Calculated properties

Within r2SCAN, trigonal Ti9Al3C2N (space group P-3m1, #164) (-1.2% biaxial strain in the (10-10) plane) is found to have a volume of 14.1 Å³/atom.